Relaxed structures from a DFT study of W on Hf's site near the interface of amorphous HfO2 on monolayer WS2

They can include metastable forms and reference structures, such as a clean host or a free molecule. Learned potentials proposed many of the starting structures, and made any amorphous part.

A periodic cell (H16Hf91O192S64W33), relaxed in HSE06+D3(BJ):
396
Lattice="12.6809 10.9819 0 -12.6808 10.9819 0 0 0 19.6542" pbc="T T T"
S 1.357 1.435 1.536
S -3.387 4.161 1.534
S -0.22 4.167 1.529
S 2.941 4.178 1.545
S -4.995 6.921 1.507
S -1.805 6.906 1.491
S 1.37 6.919 1.513
S 7.692 6.93 1.513
S -9.73 9.682 1.528
S -6.58 9.682 1.534
S -3.395 9.687 1.508
S -0.203 9.679 1.483
S 2.962 9.687 1.523
S 9.291 9.697 1.54
S -8.163 12.422 1.524
S -4.997 12.421 1.5
S -1.799 12.429 1.524
S 1.37 12.422 1.528
S 4.524 12.425 1.546
S 7.691 12.418 1.535
S -6.574 15.162 1.52
S -3.383 15.154 1.521
S -0.209 15.158 1.528
S 6.105 15.157 1.536
S -1.8 17.9 1.507
S 1.371 17.907 1.531
S -0.208 20.666 1.513
S 4.516 6.945 1.55
S 6.11 9.688 1.55
S 10.879 12.422 1.558
S 2.945 15.163 1.563
S 4.509 17.923 1.557
W -1.791 8.75 3.023
W -3.406 11.512 3.047
W -0.218 0.513 3.093
W -1.803 3.273 3.099
W 1.359 3.263 3.093
W -6.568 6.015 3.078
W -3.401 6.012 3.052
W -0.219 6.009 3.061
W 2.945 6.012 3.086
W 6.114 6.013 3.072
W -8.153 8.769 3.091
W -4.99 8.754 3.053
W 1.367 8.755 3.051
W 4.53 8.766 3.094
W 7.694 8.754 3.072
W -9.738 11.508 3.085
W -6.571 11.512 3.075
W -0.219 11.491 3.061
W 2.939 11.506 3.091
W 6.109 11.509 3.098
W 9.278 11.513 3.091
W -8.149 14.246 3.08
W -4.983 14.248 3.056
W 1.358 14.242 3.1
W 4.531 14.249 3.102
W -1.801 14.254 3.081
W 7.696 14.251 3.08
W -3.399 16.994 3.055
W -0.218 16.992 3.073
W 2.944 16.996 3.103
W -1.791 19.733 3.053
W 1.367 19.739 3.073
S 1.357 1.43 4.636
S -3.401 4.2 4.628
S -0.218 4.202 4.637
S 2.957 4.181 4.64
S -4.975 6.936 4.611
S -1.82 6.933 4.582
S 1.359 6.933 4.619
S 4.537 6.926 4.634
S 7.704 6.924 4.615
S -0.218 9.648 4.582
S 9.295 9.646 4.59
S -9.74 9.677 4.638
S -6.553 9.68 4.631
S -3.383 9.653 4.557
S 2.931 9.667 4.631
S 6.122 9.67 4.646
S -8.152 12.42 4.634
S -4.98 12.423 4.61
S -1.829 12.402 4.609
S 1.336 12.398 4.628
S 7.692 12.429 4.644
S 10.863 12.412 4.649
S -6.556 15.164 4.618
S -3.402 15.169 4.615
S -0.226 15.174 4.636
S 6.122 15.177 4.635
S -1.82 17.905 4.599
S 1.357 17.914 4.638
S 4.541 17.918 4.639
S -0.215 20.631 4.613
S 4.522 12.417 4.652
S 2.949 15.164 4.657
H 9.099 10.141 6.717
H -3.718 10.158 6.664
H -1.412 7.379 6.97
H -3.512 3.363 7.145
H -1.45 18.254 7.076
O 2.433 12.961 7.224
H -3.527 14.503 7.176
O -0.817 10.613 7.271
O -0.631 13.515 7.32
O -0.492 2.533 7.43
H 6.296 5.55 7.411
O -0.545 7.473 7.373
O 11.943 10.613 7.371
O -3.583 10.811 7.354
O 9.209 10.8 7.407
O -10.129 12.569 7.35
O -0.573 18.388 7.445
H -6.322 5.495 7.461
O 6.787 6.377 7.539
Hf -1.959 12.139 7.549
O -6.723 12.295 7.467
O 3.629 17.484 7.537
O 1.661 4.667 7.631
O -5.885 6.347 7.587
O 3.621 6.644 7.638
Hf 10.802 12.176 7.649
O 1.565 15.669 7.642
O 4.279 9.777 7.845
O 5.341 14.812 7.777
O -7.298 15.016 7.845
O -10.798 9.516 7.947
O 9.109 13.774 7.923
O -3.701 13.906 7.918
O -8.475 9.752 7.957
O 1.871 9.754 7.995
Hf 3.592 15.622 8.229
Hf 3.648 4.799 8.345
O -1.686 5.017 8.304
O 5.134 12.029 8.295
Hf 1.017 13.778 8.349
Hf -0.073 9.245 8.429
W -9.9 11.172 8.448
Hf 3.078 11.482 8.352
O -1.596 15.891 8.422
Hf 1.157 2.809 8.461
Hf 0.11 5.764 8.547
O 7.57 8.967 8.525
O -5.341 9.156 8.52
Hf -6.78 10.673 8.543
Hf -5.894 13.746 8.539
Hf -0.108 20.158 8.487
Hf 0.148 16.744 8.641
Hf 3.218 8.228 8.655
Hf 6.547 13.524 8.703
Hf 3.304 18.987 8.697
Hf 5.958 10.159 8.875
O 1.282 7.464 9.066
O 1.332 18.383 9.136
Hf 7.253 6.988 9.311
Hf -5.551 7.211 9.285
O 7.468 11.637 9.282
O -5.102 11.788 9.336
O 0.992 12.055 9.322
O 1.015 1.073 9.424
O -3.65 6.41 9.441
O -2.052 8.856 9.387
Hf -3.681 10.099 9.41
O -2.244 11.711 9.446
O -3.478 17.455 9.427
Hf 9.069 10.061 9.451
O 10.461 11.683 9.523
O 2.992 14.077 9.542
O -1.993 19.83 9.466
O 2.984 3.219 9.594
Hf -3.085 4.423 9.57
O -7.512 7.728 9.625
O 5.301 8.06 9.585
O 7.504 15.219 9.569
O -5.141 15.561 9.592
Hf -3.04 15.415 9.691
O 0.523 4.19 9.889
O 0.728 15.191 10.053
O 3.567 16.498 10.086
O 3.696 5.552 10.229
O -9.639 11.026 10.302
O 3.121 11.137 10.349
O -0.516 6.506 10.409
O 0.417 9.643 10.379
O -6.684 13.593 10.39
O 0.467 20.602 10.399
O -0.51 17.502 10.484
O -1.643 3.182 10.618
O -7.026 10.695 10.574
O 5.891 13.499 10.565
O -1.531 14.189 10.643
O 3.037 8.287 10.768
O -4.29 8.543 10.813
O 5.76 10.526 10.804
Hf -2.509 7.343 10.898
O 8.433 8.516 10.9
O 3.063 19.159 10.874
O -4.11 13.715 11.006
Hf -2.463 18.346 11.002
O -6.109 6.172 11.093
O 6.474 6.226 11.147
Hf 0.859 7.873 11.185
Hf 1.118 11.46 11.211
O 8.483 13.563 11.153
Hf 0.929 18.828 11.242
Hf 4.614 7.007 11.318
O -3.834 10.934 11.333
Hf -11.578 11.427 11.323
Hf -2.404 12.565 11.327
Hf 2.749 14.957 11.348
O -2.447 5.343 11.368
O 8.82 10.908 11.364
Hf -5.645 12.055 11.35
Hf 10.238 12.545 11.39
Hf 4.629 17.691 11.388
Hf 2.945 3.976 11.492
Hf 7.029 12.032 11.496
O -2.439 16.334 11.458
Hf -0.531 4.652 11.644
Hf -5.844 15.144 11.558
Hf 6.841 15.123 11.557
Hf -0.505 15.671 11.723
Hf -8.598 10.049 11.774
Hf 4.006 10.196 11.891
O 1.479 5.404 11.958
O 1.483 16.508 12.007
O 1.789 2.264 12.121
O -1.062 8.208 12.11
O 1.731 13.249 12.102
O -0.687 11.718 12.199
O 4.816 15.463 12.173
O -1.04 19.22 12.182
O -0.686 0.733 12.264
O -7.807 15.163 12.313
O -7.385 8.507 12.419
O 5.182 8.602 12.538
O -10.557 10.194 12.52
O 2.054 10.237 12.525
Hf -4.435 9.297 12.743
Hf 8.243 9.294 12.81
O -3.428 7.394 12.964
O 1.508 7.867 13.041
O -8.157 11.496 12.998
O 4.564 11.635 13.036
O -5.832 13.393 12.999
O -3.419 18.381 13.046
O -4.504 4.669 13.062
O 3.751 6.507 13.142
O -5.622 10.835 13.091
O 6.77 13.447 13.099
O -4.521 15.662 13.066
O 1.472 18.856 13.12
O 7.124 10.884 13.25
O -2.89 12.681 13.304
O 3.748 17.561 13.319
O -0.395 3.571 13.375
O 9.793 12.663 13.376
O -0.381 14.551 13.406
O -2.747 9.82 13.524
O 9.939 9.815 13.57
O 2.766 14.995 13.623
O 2.756 4.024 13.692
O -0.496 6.14 13.676
O -0.519 17.11 13.694
Hf 1.763 6.06 13.996
Hf -1.652 7.94 14.036
Hf -1.523 11.338 14.143
Hf 1.778 17.047 14.057
Hf -1.631 18.92 14.105
Hf 1.301 2.59 14.162
O 6.01 5.944 14.224
O -6.668 5.995 14.227
Hf 11.159 11.323 14.207
Hf 1.328 13.569 14.165
Hf -7.597 7.838 14.339
Hf -4.164 13.995 14.282
Hf 8.514 14.003 14.311
Hf -4.626 6.285 14.403
Hf 4.991 7.718 14.368
O -5.455 8.329 14.412
O 7.155 8.309 14.427
Hf 1.588 9.435 14.405
Hf -6.816 11.846 14.388
Hf 4.599 15.506 14.439
Hf -4.638 17.267 14.434
Hf 1.611 20.419 14.424
Hf 4.626 4.464 14.45
O -0.445 9.582 14.521
Hf 5.869 11.899 14.493
O -0.434 20.557 14.594
O -11.014 11.514 14.679
O 1.71 11.511 14.696
O -9.122 9.095 14.872
O 3.54 9.083 14.866
O -2.677 6.199 15.134
O -7.911 13.462 15.109
O 4.757 13.522 15.141
Hf -1.127 4.778 15.207
Hf -1.136 15.755 15.213
O -2.696 17.16 15.183
O 0.928 4.543 15.338
O 0.919 15.513 15.344
O -0.261 1.761 15.38
O 1.324 7.519 15.389
O -0.245 12.726 15.358
O 1.374 18.501 15.443
O -2.515 3.286 15.492
O -4.867 4.547 15.531
O 3.432 5.841 15.477
O -5.182 12.749 15.503
O -2.513 14.246 15.468
O -4.871 15.507 15.536
O -6.952 10.255 15.611
O 7.505 12.776 15.569
O 3.341 16.657 15.574
O 5.679 10.308 15.706
O -2.505 11.516 15.823
O -2.72 8.712 15.893
O 9.941 8.709 15.933
O 10.159 11.519 15.87
O 2.253 2.576 16.114
O 2.259 13.57 16.129
O -7.441 7.795 16.381
O 5.219 7.796 16.393
O -0.701 6.489 16.489
O -4.825 6.943 16.497
O 7.828 6.94 16.515
O -0.7 17.512 16.463
Hf -5.608 8.899 16.606
Hf 7.04 8.901 16.61
O -7.408 15.47 16.593
O 5.289 15.495 16.629
O -11.033 9.661 16.685
O 1.631 9.66 16.66
Hf -11.404 11.692 16.737
Hf 1.281 11.697 16.735
Hf -8.797 9.477 16.878
Hf 3.874 9.503 16.873
Hf -1.462 13.058 17.047
Hf -1.469 2.076 17.075
Hf -2.507 7.117 17.127
Hf -8.446 13.421 17.084
Hf 4.228 13.454 17.111
O -0.851 4.053 17.186
O -4.602 10.517 17.174
O 8.06 10.507 17.213
O -0.863 15.049 17.183
Hf -2.51 18.093 17.157
Hf 1.223 3.962 17.309
Hf -5.479 5.075 17.349
Hf 0.823 7.704 17.267
O -9.339 11.502 17.296
O 3.333 11.511 17.318
Hf 1.22 14.959 17.315
Hf -5.492 16.043 17.347
Hf 0.825 18.689 17.302
Hf -2.42 10.178 17.366
Hf 10.249 10.174 17.412
O -0.618 11.107 17.429
O 12.061 11.1 17.44
Hf 3.788 5.973 17.456
Hf -4.934 12.534 17.474
Hf 7.74 12.533 17.535
Hf 3.795 16.93 17.499
O 3.04 7.897 17.82
O 3.065 18.869 17.841
O 1.638 5.897 17.868
O -1.062 8.454 17.948
O -6.876 12.527 17.895
O 5.794 12.563 17.932
O 1.615 16.883 17.918
O 0.559 2.193 18.037
O 3.249 3.973 18.044
O 0.545 13.189 18.025
O -1.063 19.427 17.986
O -7.038 9.494 18.137
O -4.879 14.404 18.149
O 3.241 14.955 18.097
O -3.512 5.665 18.25
O 5.623 9.431 18.174
O 9.735 12.244 18.24
O -2.948 12.258 18.193
O 7.831 14.419 18.151
O -3.698 8.519 18.283
O 8.99 8.507 18.322
O -3.533 16.631 18.253
O 5.643 6.051 18.537
H -6.867 10.389 18.458
H 5.813 10.298 18.551
O 5.671 17.048 18.554
H -3.139 4.88 18.655
H -3.164 15.845 18.663
H -6.855 6.812 19.136
H 5.803 6.819 19.09
H -3.803 8.375 19.224
H 8.882 8.34 19.259
